InAl5AsSb5 [P3m1] was studied in MACE-MPA-0 (machine-learned potential) (remark: without LO-TO splitting), where its highest Γ-point phonon frequency equals 314 cm^-1. Within r²SCAN, ruthenium diselenide (RuSe2) [#194] is found to have a DOS near EF (about ±0.2 eV) of 0.845 states/eV per atom.